At the DFT-r2SCAN level, CaPbSn2O6 [Pmm2] (at 12 GPa) shows a longest distance from O to its first shell of neighbours of 2.045 Å and a change in volume of -6.638 %.

According to DFT-PBEsol, Ga2AlP3 [Cm] (under biaxial strain of +1% in the (010) plane) has a mean electron effective mass of 0.28 electron masses.

At the DFT (LDA) level, ReF6 [P-31m] shows a volume of 11 Å³ per atom.

According to evGW0@r2SCAN, C7H4BrNO [P2_1] (under 4 GPa pressure) has a calculated smallest direct gap of 4.863 eV.